Computed values

r2SCAN+U predicts that NaMnIO$_6$ (space group P312) has a reduction potential vs. Li of 3.69 V and a Q$_{red}$ (first step, Li uptake) of 143 mAh/g.